DFT results

## ordered Mo1.5W0.5IrNi (space group No. 42)
DFT-r2SCAN results
density of states within about 0.4 eV of the Fermi level: 0.703 states/eV per atom
highest zone-centre vibration of the computed cell: 250.4 cm⁻¹
energy of mixing from Mo2IrNi and W2IrNi in the Pmmm structure: -1.747 meV/atom

## NiSn2Pb2 (space group Immm)
DFT-r2SCAN results
density of states within about 0.4 eV of the Fermi level: 0.497 states/eV per atom
highest zone-centre vibration of the computed cell: 194.1 cm⁻¹